DFT results

elementary step CH3CH(CH3)OH* → CH3CH(CH3)O* + H* on PF3-covered Ir(111) with 2.9 preadsorbed PF3 per nm², 1.03 nm² cell by harmonic transition-state theory on RPBE//rev-vdW-DF2 (remark: any barrier to entering the layer is left out; may be too fast, as any rise to the separated fragments isn't counted) => log10 γ (reaction probability per gas-phase collision with the surface, no blocking by the layer, 300 °C) -12.3